Al₀.₆₇Sc₀.₃₃N with 6.25% cation-site Si doping compensated by 2.08% cation-site vacancies in the layered-hexagonal (h-BN-type) phase, layers held planar (zero external stress, random alloy modelled by one Al₂₈Sc₁₆Si₃N₄₈ SQS) was studied in r²SCAN+rVV10, where its cell volume normalized per cation site equals 21.67 Å³ and its c/a ratio equals 1.261.

Within DFT-r2SCAN, wurtzite Zn₀.₆₇Mg₀.₃₃O with cerium substituted on 4.17% of cation sites and a compensating cation-vacancy concentration of 4.17% of cation sites (unstressed single-domain crystal, disorder represented by a single Zn₂₈Mg₁₆Ce₂O₄₈ quasirandom cell) (remark: not checked against measurements) is found to have an elastic constant C11 of 171 GPa, an elastic constant C12 of 103 GPa, an elastic constant C13 of 89 GPa, an elastic constant C33 of 141 GPa and an elastic constant C44 of 42 GPa.

An O atom (bonded to 2 Ga and 1 Zn at 1.84 to 2.01 Å) in a-In–Ga–Zn–O with cation ratio In:Ga:Zn = 1:1:2 (quenched, defect-free, sample ID 4) was studied in LAK on r²SCAN geometries (remark: such values missed their lab check; a learned potential made the glass), where its C_Q (e²qQ/h) of ¹⁷O equals 3.65 MHz.

the fourth transition state in the aqueous cleavage of the Si-O bond of Si(OSi(OH)3)2F-OSi(OH)3 (a cluster model of SiO2) by water (helped by H3PO4) (3 further explicit waters, etchant at 1 mol/L, associative path; at this point: Si-O breaks) was studied in ωB97M-V/SMD//B3LYP-D4, where its WBI of the Si–O bond to the leaving group equals 0.21, its IAO atomic charge at the Si centre equals 1.96 e and its charge of the departing O atom in the intrinsic atomic orbital basis equals -0.87 e.

Within DFT (LDA), Y-doped wurtzite Al₀.₆₇Sc₀.₃₃N with Y on 16.7% of cation sites ((0001) epitaxial film, -2% biaxial strain, alloy modeled by one Al₂₄Sc₁₆Y₈N₄₈ SQS) (remark: not checked against measurements) is found to have a lattice parameter a of 3.324 Å and a lattice parameter c of 5.054 Å.

O at the Rh(111)/TiN(111) coincidence interface with Ti-terminated TiN (one solute per 1.00 nm² of interface, lattice-matched at 16:13 surface cells with a 13.9° twist, mismatch strain of -0.4% and -0.4% taken up by TiN) was studied in DFT-r2SCAN (remark: not checked against measurements; an idealized interface, with no sites tried inside the TiN; the conductor would break within itself first), where its fracture-surface segregation energy of an interstitial solute relative to bulk Rh, solute on the TiN side (negative if bound) equals -6.62 eV.

Yttrium at the magnesium position in MgO (net charge +1 per defect, number density 1 x 10^20/cm^3, scattering by free charge carriers excluded) was studied in HSE06 (partly with r²SCAN force constants) + T-matrix and Boltzmann transport (remark: the same calculation in r2SCAN missed its lab check on dopants that give free carriers; the defect's scattering is probably a little low), where its mean phonon-defect scattering rate τ⁻¹ at 2 THz from the force-constant perturbation V_K alone equals 0.059 ns⁻¹, its mean phonon-defect scattering rate τ⁻¹ at 3 THz from the force-constant perturbation V_K alone equals 0.54 ns⁻¹, its mean phonon-defect scattering rate τ⁻¹ at 4 THz from the force-constant perturbation V_K alone equals 2.4 ns⁻¹, its mean phonon-defect scattering rate τ⁻¹ at 6 THz from the force-constant perturbation V_K alone equals 16 ns⁻¹, its mean phonon-defect scattering rate τ⁻¹ at 8 THz from the force-constant perturbation V_K alone equals 83 ns⁻¹ and its mean phonon-defect scattering rate τ⁻¹ at 12 THz from the force-constant perturbation V_K alone equals 180 ns⁻¹.

Al₈Mo₃ (C2/m, monoclinic) (0.2 at.% excess Mo, monoclinic angle β = 101°) was studied in r²SCAN + transition-state theory with r²SCAN vibrations (remark: this method missed its lab check on diffusion in compounds; a lower path may exist), where its E_a of the net-transport (non-tracer) diffusivity of Mo along a at 300 °C equals 2.88 eV, its log10 D_Mo (cm²/s) at 100 °C, ∥ a, net transport, not tracer equals -42.1, its log10 D_Mo (cm²/s) at 300 °C, ∥ a, net transport, not tracer equals -28.6, its log10 D_Mo (cm²/s) at 400 °C, ∥ a, net transport, not tracer equals -24.8, its D_0 of Mo along the a axis for net transport (not tracer diffusion) equals 0.0006 cm²/s and its activation volume ΔV* of the net-transport diffusion coefficient of Mo along a (not the tracer coefficient) equals 0.80 atomic volumes.